Computed values

rhombohedral alite (Ca₃SiO₅), -3.6% equibiaxial strain in (101̄0), other strain components zero by DD-RSH-CAM → computed bandgap 6.77 eV
β-SrBr2 (space group Fm-3m) by r²SCAN → computed bandgap 4.84 eV